bcc W(110) on top of ScTe(10-10) was studied in r2SCAN+rVV10, where its W_sep equals 1.48 J m-2, its minimum atom–atom distance between film and substrate equals 2.70 Å and its ΔΦ (film relative to the substrate) equals 1.37 eV.
F-43m BeS(111)A on P63/mmc Al5C3N(0001), fit 2 was studied in r2SCAN+rVV10, where its W_sep equals 1.72 J m-2, its minimum atom–atom distance between film and substrate equals 1.90 Å and its interface dipole potential step ΔV equals 0.856 eV.
the AsI3 bilayer was studied in r2SCAN+rVV10, where its work of separation W_sep equals 0.207 J m-2, its interlayer shear stiffness equals 11.7 GPa/nm and its interlayer distance between facing atomic planes equals 3.40 Å.
Within r2SCAN+rVV10, Nb(110) on top of InSb(110) is found to have a minimum atom–atom distance between film and substrate of 2.81 Å and an interface dipole potential step ΔV of 0.695 eV.
Zr(0001) on an YF3(001) substrate was studied in r2SCAN+rVV10 with HSE06 band edges, where its Schottky barrier to the conduction band equals 3.16 eV.
RbCl(100) on top of KAs(001) was studied in r2SCAN+rVV10, where its W_sep equals 0.308 J m-2, its minimum atom–atom distance between film and substrate equals 2.98 Å and its interface dipole potential step ΔV equals 0.101 eV.
SnO2(100) on top of KCl(100) was studied in r2SCAN+rVV10, where its W_sep equals 0.326 J m-2, its minimum atom–atom distance between film and substrate equals 2.61 Å and its interface dipole potential step ΔV equals 1.96 eV.
a film of CoIr on amorphous Al2O3 was studied in r2SCAN with HSE06 band edges (remark: a learned potential made the glass; doubtful), where its Schottky barrier to the valence band equals 3.54 eV.
Within r2SCAN+rVV10 with HSE06 band edges, a BaO(100)/BaCl2(001) junction is found to have a VBO (film − the substrate) of 1.98 eV and a CBO (film − the substrate) of -1.05 eV.
Within r2SCAN with HSE06 band edges, a film of Ir3Ba on amorphous Al2O3 (remark: a learned potential made the glass; doubtful) is found to have a Schottky barrier to the valence band of 4.92 eV.
Within r2SCAN+rVV10 with HSE06 band edges, a Bi2O2Te(103)/InGaZnO4(11-20) junction is found to have a VBO (film − the substrate) of 1.96 eV and a CBO (film − the substrate) of -0.821 eV.
ZnSiO3(100) with an Al(111) overlayer was studied in r2SCAN+rVV10 with HSE06 band edges (remark: this method failed a lab check: a barrier's change between two metals on one substrate), where its Schottky barrier to the conduction band equals 1.48 eV and its Schottky barrier to the valence band equals 4.07 eV.